| Crystal | Space group | System | Functional | Remark | Result |
|---|---|---|---|---|---|
| Bi$_{2}$EuO$_{4}$Cl | P4/mmm, no. 123 | - | mBEEF | - | density of states within about 0.4 eV of the Fermi energy 0.213 states/eV per atom; electron spin polarization in an energy window around E$_{F}$ 98.92 %; largest local magnetic moment (spin contribution) 6.088 Bohr magnetons |
| Pd$_{7}$B$_{3}$ (palladium boride) | P6$_{3}$mc, no. 186 | neutral B self-interstitial ($\mathrm{B_{i}}$), 40 atoms/cell | HSE06 hybrid DFT | - | density of states within about 0.4 eV of the Fermi energy 0.261 states/eV per atom |
| Ni2AgIn | P-3m1 | Ge substituting for In (6-fold site), 1 in 9 | HSEsol | - | density of states within about 0.4 eV of the Fermi energy 0.413 states/eV per atom |
| intermetallic IrPt$_{2}$Al$_{4}$ | C2/m, no. 12 | - | vdW-DF-C09 | - | density of states within about 0.4 eV of the Fermi energy 0.144 states/eV per atom |
| Ba2Cu4SnGe3 | P-4m2 | - | DFT (PBEsol) | doubtful: it relaxed to a cell whose proportions differ from the given one's by over 8% | density of states within about 0.4 eV of the Fermi energy 0.499 states/eV per atom |
| W$_{3}$NbSe$_{5}$Te$_{3}$ | P3m1, no. 156 | neutral Se vacancy ($\mathrm{V_{Se}}$) (site 1 of 5), 36 atoms/cell | rVV10 | - | density of states within about 0.4 eV of the Fermi energy 0.301 states/eV per atom |
| MgSc$_{3}$N (magnesium scandium nitride) | Pm$\bar{3}$m, no. 221 | - | HSE06 hybrid DFT | - | density of states within about 0.4 eV of the Fermi energy 0.537 states/eV per atom |
| intermetallic Ti$_{2}$Sn | P6$_{3}$/mmc, no. 194 | W-for-Ti substitution ($\mathrm{W_{Ti}}$) (11-fold site), site fraction 1/24 | DFT-LDA | - | density of states within about 0.4 eV of the Fermi energy 1.014 states/eV per atom |